m-zirconium oxide, S-for-O substitution, charge +3, spin 1/2, on the O site with 3 Zr at a mean 2.09 Å, about C1 symmetry, nucleus: O with 4 Zr at 2.12 to 2.31 Å, 2.89 Å from the atom with the most spin | hybrid DFT (HSE06) (remark: this charge is never the stable one) | net p-electron spin within the atom's projector augmented-wave sphere 0.018 electrons
ordered Hf$_{0.5}$Zr$_{0.5}$O$_{2}$ [No. 7], La-Al pair (La$_\text{Zr}$–Al$_\text{Hf}$), polar orthorhombic phase, Hf and Zr in alternate (001) planes, charge -1, spin 1/2, about C1 symmetry, nucleus: O with 1 Hf at 2.11 Å, 1 O at 2.11 Å and 2 Zr at 2.14 to 2.18 Å, 2.11 Å from the atom with the most spin | hybrid DFT (HSE06) (remark: this charge is never the stable one) | net p-electron spin within the atom's projector augmented-wave sphere 0.402 electrons
sapphire (aluminium oxide), Mg-La pair (Mg$_\text{Al}$–La$_\text{Al}$), charge 0, spin 1/2, about C1 symmetry, nucleus: O with 3 Al at 1.86 to 1.97 Å, 1 O at 2.12 Å and 1 Mg at 2.27 Å, with the most spin | hybrid DFT (HSE06) | net p-electron spin within the atom's projector augmented-wave sphere 0.415 electrons
h-boron nitride [No. 194], C-C pair (C$_\text{N}$–C$_\text{B}$), at the measured lattice, charge -1, spin 1/2, about C2v symmetry, nucleus: N with 1 C at 1.42 Å and 2 B at 1.44 to 1.46 Å, 1.42 Å from the atom with the most spin, mean of 2 alike | hybrid DFT (HSE06) | net p-electron spin within the atom's projector augmented-wave sphere -0.015 electrons
wurtzite aluminium nitride, Mg-Hf pair (Mg$_\text{Al}$–Hf$_\text{Al}$), charge +1, spin 1/2, about Cs symmetry, nucleus: N with 4 Al at 1.89 to 1.90 Å, 2.89 Å from the atom with the most spin | hybrid DFT (HSE06) | net p-electron spin within the atom's projector augmented-wave sphere 0.046 electrons
HfO2 [Pca21], C on O's site next to Zr on Hf's site, charge +1, spin 1/2, on the O site with 4 Hf at a mean 2.18 Å, about C1 symmetry, nucleus: O with 3 Hf at 2.04 to 2.15 Å, 2.72 Å from the atom with the most spin | hybrid DFT (HSE06) (remark: the electron may be partly the host's own) | net p-electron spin within the atom's projector augmented-wave sphere 0.025 electrons
wurtzite gallium mononitride, F-In pair (F$_\text{i}$–In$_\text{Ga}$), charge 0, spin 1/2, about C1 symmetry, nucleus: N with 4 Ga at 1.93 to 1.95 Å, 2.77 Å from the atom with the most spin | hybrid DFT (HSE06) (remark: this charge is never the stable one) | net p-electron spin within the atom's projector augmented-wave sphere 0.033 electrons
MgO [Fm-3m], B on Mg's site next to Ti on Mg's site, charge -1, spin 1, about Cs symmetry, nucleus: O with 4 Mg at 1.89 to 2.09 Å and 1 Ti at 2.08 Å, 2.08 Å from the atom with the most spin | hybrid DFT (HSE06) | net p-electron spin within the atom's projector augmented-wave sphere -0.016 electrons
monoclinic gallia, Sn-Mg pair (Sn$_\text{Ga}$–Mg$_\text{Ga}$), charge +1, spin 1/2, on the Ga site with 6 O at a mean 2.00 Å and the Ga site with 6 O at a mean 2.00 Å, about C1 symmetry, nucleus: O with 2 Ga at 1.81 to 1.82 Å and 1 Mg at 1.98 Å, 2.89 Å from the atom with the most spin | hybrid DFT (HSE06) | net p-electron spin within the atom's projector augmented-wave sphere 0.025 electrons
anatase titanium(IV) oxide, H-Mg pair (H$_\text{i}$–Mg$_\text{Ti}$), charge 0, spin 1/2, about Cs symmetry, nucleus: Ti with 6 O at 1.84 to 2.06 Å, 2.06 Å from the atom with the most spin, the lower in isotropic coupling's size of 2 such | hybrid DFT (HSE06) (remark: this charge is never the stable one) | net p-electron spin within the atom's projector augmented-wave sphere -0.003 electrons | N$_{d}$↑ − N$_{d}$↓ in the atom's PAW sphere -0.022 electrons